In2Ga2PSb3 (space group R-3m), (11-20) surface, 7.9 Å film
functional: r²SCAN+SOC
remark: doubtful
DOS within ~0.2 eV of E_F: 0.279 states/eV per atom

Ba3Cr2O8 (space group R-3m), La substituting for Ba (6-fold site), 1 in 6
functional: r²SCAN+rVV10
remark: doubtful: the cells may differ in a second way, such as a distortion that only some of them made, so their differences needn't come from the stated change
DOS within ~0.4 eV of E_F: 0.305 states/eV per atom

SnSi5C6 (space group Pmm2, no. 25)
functional: GFN1-xTB (tight binding)
calculated width of the largest electronic gap close to E_F: 1.764 eV
calculated E_LUMO − E_HOMO: 1.764 eV

Hf2TaC2N (11-20) surface (space group P3m1, no. 156), d_slab = 4.8 Å
functional: optB88-vdW
WF: 4.08 eV